{"formula": "SbO2", "sg": "I41/amd", "xc": "HSE12", "density of states within about 0.2 eV of the Fermi level [states/eV per atom]": 0.133}